Computed values

When Ru substituting for Co (6-fold site) in Ti4Co7Ge6 in Im-3m (7.14% Ru) is calculated with PW91 (remark: doubtful: the average over energy may be far from the value at the Fermi level itself, and can even change the other way), the density of states within about 0.4 eV of the Fermi energy is 0.521 states/eV per atom.

We ran r²SCAN+D3(BJ) on arsenic incorporated on the sulfur sublattice (site 2 of 3) in TaWS3Se in P3m1 (1 in 12) (remark: doubtful) and found that its density of states within about 0.4 eV of the Fermi energy is 0.438 states/eV per atom.

We ran DFT (r2SCAN) on a neutral aluminum-on-molybdenum antisite defect in TaNbMo2Al12 in Pmmm (32-atom cell) and found that its density of states within about 0.4 eV of the Fermi energy is 0.362 states/eV per atom.

When VMo2NbO8 in Cmm2 is calculated with DFT (PBE), the density of states within about 0.4 eV of the Fermi energy is 0.449 states/eV per atom.

When a neutral silicon-on-germanium antisite defect in GeSi3C3Sn in Cm (32-atom cell) is calculated with DFT-LDA, the density of states within about 0.4 eV of the Fermi energy is 0.085 states/eV per atom.

When tin incorporated on the titanium sublattice in titanium nitride (TiN) (1 in 16) is calculated with DFT-LDA, the density of states within about 0.4 eV of the Fermi energy is 0.367 states/eV per atom.

We ran r²SCAN+SOC on lead incorporated on the silver sublattice in ScAgSn in P-62m (11.1% Pb) and found that its density of states within about 0.4 eV of the Fermi energy is 0.416 states/eV per atom.

When a neutral vacancy on the silver sublattice (site 1 of 7) in AuAg7 in Pmm2 (32-atom cell) is calculated with DFT (PBEsol), the density of states within about 0.4 eV of the Fermi energy is 0.271 states/eV per atom.

When ordered FeTe1.75S0.25 in R3 is calculated with DFT (PBEsol), the density of states within about 0.4 eV of the Fermi energy is 0.377 states/eV per atom.

When MgHfB4 in Pmmm is calculated with DFT (PBEsol), the density of states within about 0.4 eV of the Fermi energy is 0.217 states/eV per atom.

We ran DFT (r2SCAN) on a neutral vacancy on the gold sublattice in PtAu in R-3m (32-atom cell) and found that its density of states within about 0.4 eV of the Fermi energy is 0.678 states/eV per atom.

We ran DFT (r2SCAN) on vanadium incorporated on the titanium sublattice (site 3 of 3) in Ti4Nb3Al9 in P4/mmm (1 in 8) and found that its density of states within about 0.4 eV of the Fermi energy is 0.600 states/eV per atom.

When CoAgAl4 in R-3m is calculated with DFT (r2SCAN), the density of states within about 0.4 eV of the Fermi energy is 0.463 states/eV per atom.

We ran DFT (PBE) on SnSi3Ge4 in P3m1 and found that its density of states within about 0.4 eV of the Fermi energy is 0.096 states/eV per atom.

When MnFePtNi5 in Pmm2 is calculated with DFT (PBE), the density of states within about 0.4 eV of the Fermi energy is 0.792 states/eV per atom, the spin polarisation near the Fermi level is -28.06 % and the maximum local spin moment is 3.367 μB.

When a neutral vacancy on the nitrogen sublattice (next to 4 Hf and 2 Zr) in ordered Hf0.5Zr0.5N in P4/mmm (32-atom cell) is calculated with DFT (PBE), the density of states within about 0.4 eV of the Fermi energy is 0.343 states/eV per atom.